{"compound": "Sr2BiCl (strontium bismuth chloride)", "space_group": "R-3m, no. 166", "method": "hybrid DFT (HSE06)", "calculated smallest valence-to-conduction band separation at the same k-point [eV]": 1.15}
{"compound": "Ca2BiCl (calcium bismuth chloride)", "space_group": "R-3m, no. 166", "method": "hybrid DFT (HSE06)", "calculated smallest valence-to-conduction band separation at the same k-point [eV]": 0.97}
{"compound": "Ca2 I1 Sb1", "space_group": "R-3m, no. 166", "method": "hybrid DFT (HSE06)", "calculated smallest valence-to-conduction band separation at the same k-point [eV]": 2.17}
{"compound": "tetragonal AgGaS2", "method": "hybrid DFT (HSE06)", "calculated smallest valence-to-conduction band separation at the same k-point [eV]": 2.29, "measured": "band gap 2.64 eV (300 K, direct, absorption)"}